First-principles data

We ran RPA@r²SCAN on In2 Nb1 V5 [I4/mmm] and found that its mixing energy relative to Nb₃In and V₃In in the P4/mmm structure is 10.26 meV atom⁻¹.